Computed values

* TaNbAsP [Pc], (010) surface, 9.6 Å film: PBEsol surface energy 2.25 J/m^2